{"formula": "2H delafossite copper aluminum oxide", "lab value": "CuAlO2 (delafossite, R-3m): linear thermal expansion coefficient 4.1 10⁻⁶/K (along c, 298 to 1273 K)", "xc": "r²SCAN", "orientationally averaged coefficient of linear thermal expansion α_L at 300 K from fully quasiharmonic r²SCAN calculations [ppm/°C]": 6.5, "r²SCAN fraction of the positive part of CTE(300 K) compensated by modes with γ_i < 0 [%]": 2, "r²SCAN coefficient of thermal expansion along the direction of lowest expansion at 300 K [ppm/°C]": 2.1, "r2SCAN linear thermal expansion coefficient (LTEC) along the direction of maximum expansion at 300 K [ppm/°C]": 8.5}
{"formula": "AlAsO4", "sg": "I41md", "xc": "r²SCAN", "orientationally averaged coefficient of linear thermal expansion α_L at 300 K from fully quasiharmonic r²SCAN calculations [ppm/°C]": 6.2, "r²SCAN fraction of the positive part of CTE(300 K) compensated by modes with γ_i < 0 [%]": 0.00, "r2SCAN lattice thermal conductivity to linear CTE ratio κ_L/α at 300 K [MW/m]": 4.47}
{"formula": "Mn4Co4SbAs3", "sg": "P-43m", "xc": "r²SCAN", "orientationally averaged coefficient of linear thermal expansion α_L at 300 K from fully quasiharmonic r²SCAN calculations [ppm/°C]": 13.8, "r²SCAN fraction of the positive part of CTE(300 K) compensated by modes with γ_i < 0 [%]": 0.00, "estimated high-temperature thermal pressure coefficient (r2SCAN) [MPa/K]": 4.51}
{"formula": "rhombohedral gold scandium oxide AuScO₂", "sg": "R-3m", "xc": "r²SCAN", "orientationally averaged coefficient of linear thermal expansion α_L at 300 K from fully quasiharmonic r²SCAN calculations [ppm/°C]": 5.8, "r²SCAN fraction of the positive part of CTE(300 K) compensated by modes with γ_i < 0 [%]": 12, "r2SCAN lattice thermal conductivity to linear CTE ratio κ_L/α at 300 K [MW/m]": 3.10}
{"formula": "ScAlTeO6", "sg": "P312", "xc": "r²SCAN", "orientationally averaged coefficient of linear thermal expansion α_L at 300 K from fully quasiharmonic r²SCAN calculations [ppm/°C]": 5.7, "r²SCAN fraction of the positive part of CTE(300 K) compensated by modes with γ_i < 0 [%]": 3, "r2SCAN lattice thermal conductivity to linear CTE ratio κ_L/α at 300 K [MW/m]": 2.60}
{"formula": "monoclinic IrSi₃As₃", "sg": "Cm", "xc": "r²SCAN", "orientationally averaged coefficient of linear thermal expansion α_L at 300 K from fully quasiharmonic r²SCAN calculations [ppm/°C]": 5.8, "r²SCAN fraction of the positive part of CTE(300 K) compensated by modes with γ_i < 0 [%]": 1}
{"formula": "cubic Y₄MnGa₁₂ intermetallic", "sg": "Im-3m", "xc": "r²SCAN", "orientationally averaged coefficient of linear thermal expansion α_L at 300 K from fully quasiharmonic r²SCAN calculations [ppm/°C]": 18.1, "r²SCAN fraction of the positive part of CTE(300 K) compensated by modes with γ_i < 0 [%]": 0.00, "isochoric thermal pressure coefficient with all vibrational modes fully excited (r2SCAN) [MPa/K]": 3.96}
{"formula": "orthorhombic MnNiAl₂ intermetallic", "sg": "Pmma", "xc": "r²SCAN", "orientationally averaged coefficient of linear thermal expansion α_L at 300 K from fully quasiharmonic r²SCAN calculations [ppm/°C]": 13.0, "r²SCAN fraction of the positive part of CTE(300 K) compensated by modes with γ_i < 0 [%]": 0.00}
{"formula": "MgCu9Sn2", "sg": "P-4m2", "xc": "r²SCAN", "orientationally averaged coefficient of linear thermal expansion α_L at 300 K from fully quasiharmonic r²SCAN calculations [ppm/°C]": 23.1, "r²SCAN fraction of the positive part of CTE(300 K) compensated by modes with γ_i < 0 [%]": 0.00}
{"formula": "CuScTe2", "sg": "P3m1", "xc": "r2SCAN+rVV10", "orientationally averaged coefficient of linear thermal expansion α_L at 300 K from fully quasiharmonic r²SCAN calculations [ppm/°C]": 13.4, "r²SCAN fraction of the positive part of CTE(300 K) compensated by modes with γ_i < 0 [%]": 3, "adiabatic temperature change with pressure dT_ad/dP (300 K, r2SCAN with dispersion) [K/GPa]": 7.2}
{"formula": "cubic aluminum antimonide", "sg": "F-43m", "lab value": "linear thermal expansion coefficient 4.88 10⁻⁶/K (300 K)", "xc": "r2SCAN+rVV10", "orientationally averaged coefficient of linear thermal expansion α_L at 300 K from fully quasiharmonic r²SCAN calculations [ppm/°C]": 4.4, "dispersion-corrected r²SCAN fraction of the positive part of CTE(300 K) compensated by modes with γ_i < 0 [%]": 29}
{"formula": "pyrite-type ruthenium ditelluride", "xc": "r²SCAN", "orientationally averaged coefficient of linear thermal expansion α_L at 300 K from fully quasiharmonic r²SCAN calculations [ppm/°C]": 8.1, "r²SCAN fraction of the positive part of CTE(300 K) compensated by modes with γ_i < 0 [%]": 0.00}
{"formula": "normal spinel magnesium aluminate", "lab value": "linear thermal expansion coefficient 7.6 10⁻⁶/K (cubic, 298 K)", "xc": "r²SCAN", "orientationally averaged coefficient of linear thermal expansion α_L at 300 K from fully quasiharmonic r²SCAN calculations [ppm/°C]": 5.8, "r²SCAN fraction of the positive part of CTE(300 K) compensated by modes with γ_i < 0 [%]": 2, "r2SCAN lattice thermal conductivity to linear CTE ratio κ_L/α at 300 K [MW/m]": 6.27}
{"formula": "cubic ScMnCo₂ intermetallic", "sg": "Fm-3m", "xc": "r²SCAN", "orientationally averaged coefficient of linear thermal expansion α_L at 300 K from fully quasiharmonic r²SCAN calculations [ppm/°C]": 15.0, "r²SCAN fraction of the positive part of CTE(300 K) compensated by modes with γ_i < 0 [%]": 0.00, "estimated high-temperature thermal pressure coefficient (r2SCAN) [MPa/K]": 5.72}
{"formula": "tetragonal zinc beryllium oxide ZnBeO₂", "sg": "I-42d", "xc": "r²SCAN", "orientationally averaged coefficient of linear thermal expansion α_L at 300 K from fully quasiharmonic r²SCAN calculations [ppm/°C]": 5.5, "r²SCAN fraction of the positive part of CTE(300 K) compensated by modes with γ_i < 0 [%]": 4, "r2SCAN lattice thermal conductivity to linear CTE ratio κ_L/α at 300 K [MW/m]": 4.98}
{"formula": "Hf3ZrNb2Al2", "sg": "Pm", "xc": "r²SCAN", "orientationally averaged coefficient of linear thermal expansion α_L at 300 K from fully quasiharmonic r²SCAN calculations [ppm/°C]": 8.1, "r²SCAN fraction of the positive part of CTE(300 K) compensated by modes with γ_i < 0 [%]": 0.00, "r2SCAN mismatch in average coefficient of linear thermal expansion over 300–1000 K against a target of 8 × 10⁻⁶/K [ppm/°C]": 0.4}